Calculated properties

With DFT-PBEsol, we obtain for Rb2YScS4 (P2/m) (remark: doubtful) a me* of 0.60 m0.

With vdW-DF3-opt2, we obtain for hexagonal Ir1 K1 Te2 (P63/mmc) a me* of 0.24 m0.